DFT results

| Compound | System | Theory | Remark | Result |
|---|---|---|---|---|
| the reaction MoNCl* + H* → MoN* + HCl* on Mo/N-terminated β-Mo2N(001) | - | rev-vdW-DF2 | this method missed its lab check; probably too high; only an estimate, as no saddle converged | transition-state energy relative to the separately adsorbed reactants 4.14 eV |
| a single Mo adatom on bare NiSi(010), in the setting Pnma, whose b is the shortest axis | - | transition-state theory on RPBE with r²SCAN+rVV10's prefactor | the same calculation in r2SCAN+rVV10 missed its lab check on barriers; probably depends on the cell's size; the thin slab distorts; the surface is metastable, as it has a lower form | rate constant k_hop(25 °C) per path, second easiest direction 1.7e-34 s⁻¹; rate constant k_hop(100 °C) per path, second easiest direction 4.6e-25 s⁻¹; rate constant k_hop(250 °C) per path, second easiest direction 2.7e-14 s⁻¹; rate constant k_hop(400 °C) per path, second easiest direction 2.5e-08 s⁻¹ |
| wurtzite Zn0.67Mg0.33O containing 8.33 at.% calcium relative to total cations | stress-free, Zn28Mg16Ca4O48 SQS supercell, one configuration | r²SCAN+rVV10 | - | density ρ 4.507 g cm⁻³; effective polar phonon frequency for E ⊥ c 437 cm^-1; effective polar phonon frequency for E ∥ c 389 cm^-1 |
| neutral Ne atom interacting with a neutral Rh atom in vacuum | zero of energy at infinitely separated atoms, lowest electronic state obtained | scalar-relativistic r²SCAN | not checked against measurements | V(r = 1.1 Å) 45.10 eV; V(r = 1.2 Å) 28.69 eV; V(r = 1.3 Å) 18.24 eV; V(r = 1.4 Å) 11.55 eV; V(r = 1.5 Å) 7.364 eV; V(r = 1.6 Å) 4.681 eV |